compound & space group & method & result \\
\hline
Ag$_2$CsF$_6$ & Aea2 & DFT-r2SCAN & maximum on-site magnetic moment 0.37 μB; saturation magnetization 0.00 T; FM stabilisation energy against the most favourable competing order -31 meV per magnetic atom \\
AlFeMn$_6$Si$_2$ & I4/m & DFT-r2SCAN & maximum on-site magnetic moment 3.34 μB; saturation magnetization 0.40 T; absolute value of the spin polarization at E$_F$ 62 %; FM stabilisation energy against the most favourable competing order -147 meV per magnetic atom \\
K$_2$ZnMn$_2$O$_7$ & P$\bar{4}$2$_1$m & r2SCAN+U & maximum on-site magnetic moment 1.45 μB; saturation magnetization 0.00 T; FM stabilisation energy against the most favourable competing order -5 meV per magnetic atom \\
PdCuO$_2$ & Pmmm & DFT-r2SCAN & maximum on-site magnetic moment 0.51 μB; saturation magnetization 0.00 T; absolute value of the spin polarization at E$_F$ 0.0 %; FM stabilisation energy against the most favourable competing order -32 meV per magnetic atom \\